Computed values

## AlCl3 (R-3)
HSE06+D3 results
lowest optical phonon at the zone centre (negative if imaginary): 114.6 cm⁻¹

## TiRuNiAl (F-43m)
RPA@r2SCAN results
formation energy: -0.66 eV per atom

## Rh2PdZn3 (P4/mmm), +1% biaxial strain in the (100) plane
PBEsol results
lowest optical phonon at the zone centre (negative if imaginary): 105.0 cm⁻¹

## K5H4F (C2/m)
HSE06 results
remark: without LO-TO splitting
highest zone-center phonon: 757 cm⁻¹

## Be3ZnCd2S4Se2 (P1)
PBEsol results
longitudinal speed of sound in a polycrystal: 5.229 km/s
transverse speed of sound in a polycrystal: 2.783 km/s
elastic Debye temperature: 348.3 K

## CaCu2SiSe4 (I-42m)
PBEsol+U+D4 results
remark: without LO-TO splitting
highest zone-center phonon: 419 cm⁻¹

## Ag2MnSnSe4 (I-42m)
HSE06 results
magnetic moment: 0.62 μB per atom

## La2MgZnN (P4/mmm), at 3 GPa
HISS results
density of states within about 0.2 eV of the Fermi level: 0.529 states/eV per atom

## AgMg2GaO4 (I-42m), +2.25% shear strain between [001] and [100]
DD-PBE0 results
theoretical smallest direct gap: 3.828 eV

## Y2Ir2In (Immm)
PET-OMAD-S (machine-learned potential) results
bulk modulus: 118 GPa

## AgCuBi2S2Te2 (C2)
HSE06 results
formation energy: -0.15 eV per atom

## BaInP (P3m1)
PBEsol results
theoretical band gap: 0.54 eV

## W2Mo2Ru3Pt (Cmm2)
PET-OMat-S (machine-learned potential) results
volume: 15.0 Å³ per atom

## NaLiSrBr4 (Cm), at 4 GPa
HSE06+BSE results
binding energy of the lowest direct exciton: 0.779 eV
refractive index at 589 nm with excitons: 1.995

## wurtzite aluminum arsenide (P63mc)
DD-RSH-CAM results
theoretical band gap: 2.45 eV
experiment: AlAs (zincblende, F-43m): band gap 2.23 eV (0 K)

## Y6Pt3Al2Ga (C2)
r²SCAN results
density: 7.407 g/cm³
mean distance to the nearest neighbour: 2.831 Å
lattice constant a: 9.570 Å
lattice constant b: 10.99 Å
lattice constant c: 5.831 Å
β of the conventional cell: 114.8 °

## LaYMo2N6 (Pm), +2.4% uniaxial strain along [001], other dimensions held
PBEsol results
theoretical smallest direct gap: 1.115 eV

## vacancy-ordered double perovskite Cs2SnBr6 (Fm-3m)
PET-OMat-S (machine-learned potential) results
volume: 39.8 Å³ per atom

## NiAgTe (F-43m)
r²SCAN results
volume: 18.9 Å³ per atom

## tetragonal potassium azide (I4/mcm), -3% uniaxial strain along [100]
PBEsol results
energy relative to the unstrained cell: 1.856 meV/atom
uniaxial stress, positive in tension: -1.228 GPa

## In4Al2N5As (P3m1)
HSE06 results
density of states within about 0.4 eV of the Fermi level: 0.036 states/eV per atom

## stannite-type Cu2HgSiTe4
LDA results
formation energy: -0.05 eV per atom

## LaScS2 (P4/mmm)
rev-vdW-DF2 results
volume: 21.9 Å³ per atom

## Y2S2BrI (Pmm2)
rVV10 results
shear modulus (Hill average): 16.01 GPa
Young's modulus (Hill average): 39.64 GPa
Poisson's ratio (Hill average): 0.238

## Cu2HgPbSe4 (I-42m)
optPBE-vdW results
volume: 27.0 Å³ per atom

## sodium bismuth sulfide (R3m)
PBEsol results
elastic Debye temperature: 218.4 K

## CsK2TlCl4 (P2/m)
r2SCAN+D4 results
theoretical band gap: 4.48 eV

## Sc3AuO6 (P-1)
MACE-MPA-0 (machine-learned potential) results
bulk modulus: 136 GPa

## Li2LaAlO4 (I-42m), +2.4% biaxial strain in the (110) plane
LDA results
theoretical band gap: 4.67 eV

## Ca2Rh3Ni (R-3m), +1% uniaxial strain along [1-100]
HSE06 results
density of states within about 0.2 eV of the Fermi level: 0.568 states/eV per atom
energy relative to the unstrained cell: 0.743 meV/atom
uniaxial stress, positive in tension: 1.414 GPa

## LaMnSbO6 (P312)
optB86b-vdW+U results
magnetic moment: 0.33 μB per atom

## MnIr8 (I4/mmm)
MACE-MPA-0 (machine-learned potential) results
shear modulus (Hill average): 201.8 GPa
Young's modulus (Hill average): 508.8 GPa
elastic constant C11: 637.2 GPa
elastic constant C12: 183.6 GPa
elastic constant C13: 242.5 GPa
elastic constant C33: 578.4 GPa